Task: estimate the GGA-PBEsol result for the Co<sub>Ni</sub> defect in PdNiGe in P4/nmm (12.5% Co substitution).
Answer: lattice parameter along the a axis 3.578 angstrom, unit-cell parameter c 6.221 angstrom, mean dopant-site bond length (CN = 8) 2.432 angstrom and volumetric strain based on volume per atom -0.135 %

Q: What does PBE+D3(BJ) give for a 2D form of SnPtS<sub>2</sub>SeTe in Pm (2 ML) (remark: doubtful)?
A: The vacuum work function is 4.31 eV.